First-principles data

Calculations on tetragonal (P42/nmc) ZrO2 co-doped with 3.12 at.% Zn and 3.12 at.% Mo (cation basis) (stress-free, one quasi-random Zr30ZnMoO64 cell) with r2SCAN+rVV10 yield an ECN of O of 3.2 and a mean bond length around O of 2.127 Å.